An indium–oxygen divacancy in ZnGaInO₄ (space group P2/m) (Ga and Zn ordered in rows, charge 0, spin 1/2, on the In site with 6 O at a mean 2.19 Å and the O site with 3 In and 1 Zn at a mean 2.12 Å, about Cs symmetry, nucleus: Ga with 5 O at 1.87 to 2.16 Å, 3.71 Å from the atom with the most spin, mean of 2 alike) was studied in DFT-HSE06 (remark: the isotropic part lacks core polarization), where its isotropic ⁶⁹Ga hyperfine coupling a equals -2.93 MHz and its axial ⁶⁹Ga hyperfine coupling b (A∥ = a + 2b) equals 0.37 MHz.